Computed values

With r²SCAN, we obtain for the recoil ejection of C from the surface of bare diamond(100), with symmetric dimers (2×1) (outward normal recoil of the highest atom, an C with 3 C-C surface bonds, cell area 1.01 nm², 0 K) (remark: on a coarse k-mesh that may miss the band edges) a theoretical band gap of the slab (before the kick) of 1.61 eV.
With r²SCAN, we obtain for cleavage through a sheet of Ge on Al sites in the (10-10) plane of AlN [P63mc] (wurtzite structure, 1.62 Ge per nm² or 1 per 4 primitive cells of the plane, neutral cell, cut between atomic planes 1.79 Å apart, with Al and N outermost on both sides, with Ge on the relaxed surface after cleaving) (remark: may depend on the slab's thickness; on a k-mesh that may miss the band edges) a theoretical band gap of the slab (with its surface states) of 1.35 eV.